DFT results

compound & symmetry & system & theory & work function φ [eV] \\
\hline
Co3Pt4Ni2 & - & film, in (100) orientation,, approximately 8 Å thick, indexed in the unit cell of the ordered structure & r2SCAN meta-GGA & 4.5 \\
(11-20) rhombohedral Hf2S3 surface & #148 & slab thickness = 9.1 Å & DFT (PBEsol) & 4.7 \\
Mg6Ir2Rh & - & film, in (0001) orientation,, thickness t ≈ 8 Å (ordered-cell indices), In substitution at the outermost Mg sites & BLYP & 3.4 \\
(001) tetragonal WRh4Pt4 surface & #139 & slab thickness = 3.9 Å & DFT (PBEsol) & 5.5 \\
(110) tetragonal Fe5CoNi4 surface & #123 & slab thickness = 5.2 Å & HSE12s & 4.2 \\
(110) tetragonal FeIr5In4 surface & #123 & slab thickness = 8.5 Å & DFT (PBEsol) & 4.7 \\
(110) orthorhombic Nb8Ge surface & #69 & slab thickness = 8.3 Å & MS-B86bl & 3.7 \\
LuIrSn & P-62m & (10-10) surface, 6.4 Å film & r²SCAN+SOC & 3.7 \\